Bi$_2$SnTe$_4$ in R$\bar{3}$m; r2SCAN+rVV10; volume 34.1 Å³/atom
NbWB3 in Cmcm; r2SCAN; shear modulus μ 220 GPa; Young's modulus 537 GPa